Computed values

bare Mo(110), surface Mo atom (bonded to H and 10 Mo, and to Si of the adsorbate; 0.1 Å above the adsorbate-free surface's top heavy atom; one of 3 alike) beside the adsorbed product of the step SiH3* → SiH2* + H* (earlier: SiH4 dissociates at its bond to H), coverage 0.89 per nm² / r2SCAN on r2SCAN+rVV10 geometries (remark: the product may have lower forms) / Bader charge of Mo (ground state) 0.15 e / Bader charge of Mo (with the core hole, counting its charge) -0.34 e / range of the initial-state Mo 3d5/2 shifts over the like atoms (highest less lowest) 0.21 eV